According to r2SCAN + T-matrix and Boltzmann transport, a copper substitutional on silicon in 4H-silicon carbide (P6₃mc, #186) (4H polytype, hexagonal (h) Si site, charge -2, 1 unpaired electron, no free-carrier scattering, 1e20 defects/cm³, averaged over directions) (remark: this method missed its lab check on dopants that give free carriers; the defect's scattering is probably a little low; leaves out scattering by the defect's spin or reorientation; rough, as its electronic state depends on the k-points; sensitive to a small gap between the defect's levels) has a lattice thermal conductivity (T = 300 K, boundary mean free path Λ_b = 20 nm) of 23.1 W/(m·K), a lattice thermal conductivity (T = 300 K, boundary mean free path Λ_b = 100 nm) of 44.8 W/(m·K) and a lattice thermal conductivity (T = 300 K, boundary mean free path Λ_b = 1000 nm) of 73.2 W/(m·K).